ωB97M-V//ωB97X-D3(BJ) run on the gas-phase dissociative electron attachment e⁻ + MoBr2(CO)4 → MoBr(CO)4⁻ + Br (remark: not checked against measurements; far from the other functionals) finished: thermochemical threshold energy at 0 K = -0.65 eV
r2SCAN-D4//ωB97X-D3(BJ) run on electron-impact polar dissociation of Mo(PH3) gas to Mo⁻ + PH3⁺ (remark: not checked against measurements; a species has a lower, rearranged form) finished: thermochemical threshold energy at 0 K = 9.55 eV
CCSD(T)//ωB97X-D3(BJ) run on CH2Cl + F⁺ + 2e⁻ channel in the electron ionization of gas-phase CH2FCl finished: thermochemical threshold energy at 0 K = 21.98 eV
r2SCAN-D4//ωB97X-D3(BJ) run on gas-phase dissociative ionization e⁻ + NsBu2 → CH3CH2CH(CH3)NC(CH3)CH2CH3⁺ + H + 2 e⁻, parent molecule: di-sec-butylaminyl radical (remark: not checked against measurements) finished: thermochemical threshold energy at 0 K = 9.04 eV
PBE0-D3(BJ)//ωB97X-D3(BJ) run on the gas-phase ion-pair formation e⁻ + imidazole → C3H3N2⁺ (SMILES C1=CN=C[N]1) + H⁻ + e⁻ (remark: not checked against measurements) finished: thermochemical threshold energy at 0 K = 13.20 eV
r2SCAN-D4//ωB97X-D3(BJ) run on gas-phase dissociative ionization e⁻ + Hf(OMe)4(OH2) → Hf(OMe)4⁺ + H2O + 2 e⁻ (remark: not checked against measurements) finished: thermochemical threshold energy at 0 K = 9.20 eV
B2GP-PLYP-D3(BJ)//ωB97X-D3(BJ) run on gas-phase dissociative electron attachment e⁻ + MoOCl(OtBu) → MoOCl + OtBu⁻ (remark: not checked against measurements) finished: thermochemical threshold energy at 0 K = 2.60 eV
CCSD(T)//ωB97X-D3(BJ) run on dissociative electron ionisation of an isolated SiF2BrI molecule into SiFBrI⁺, atomic fluorine and 2 outgoing electrons (remark: not checked against measurements) finished: thermochemical threshold energy at 0 K = 14.27 eV
CCSD(T)//ωB97X-D3(BJ) run on gas-phase dissociative electron attachment e⁻ + MoCpH → MoH + Cp⁻ (remark: not checked against measurements; some of this molecule's thresholds have a large triples correction; a ground state's spin is unsure) finished: thermochemical threshold energy at 0 K = 1.43 eV
r2SCAN-D4//ωB97X-D3(BJ) run on gas-phase dissociative ionization e⁻ + AlMe2(NSi2H6) → AlMe(NSi2H6)⁺ (rearranged) + CH3 + 2 e⁻ (remark: not checked against measurements) finished: thermochemical threshold energy at 0 K = 9.50 eV
ωB97M-V//ωB97X-D3(BJ) run on gas-phase dissociative ionization e⁻ + TiCp(OMe)2 → Ti(OMe)2⁺ + Cp + 2 e⁻ (remark: not checked against measurements) finished: thermochemical threshold energy at 0 K = 10.37 eV
PBE0-D3(BJ)//ωB97X-D3(BJ) run on the gas-phase dissociative electron attachment e⁻ + MoCl4(OMe) → MoCl3(OMe) + Cl⁻ (remark: not checked against measurements) finished: thermochemical threshold energy at 0 K = -1.14 eV